Simulation summary

With PBEsol, we obtain for the band of the bend of OH bonded to Si (mixed with the motion of the slab's own bonds; Si-O stretch of OH bonded to Si; 4 modes per cell) at the reacting site before the step O-H* + HfCp(NMe2)3 → O-Hf(C5H5)(NMe2)2* + HNMe2 on Q³ α-cristobalite SiO2(101) surface (4.9 SiOH nm⁻²) (A_cell = 1.6 nm²) (remark: not checked against measurements; rough, from few k-points) an infrared intensity per cell, sum of the two in-plane polarizations of 330 km/mol.
With PBEsol, we obtain for the band of the rock of SbH2 bonded to Ge (one mode per cell) at the reacting site after the step SbH3(g) → SbH2* + H* (at the two atoms of one dimer (bare Ge and bare Ge)) on H/Si(001)-(2×1) (fully covered apart from the reacting sites) (A_cell = 2.4 nm²) (remark: not checked against measurements; the product may have lower forms) an integrated IR absorption intensity per cell, polarised along the surface normal of 0.7 km/mol.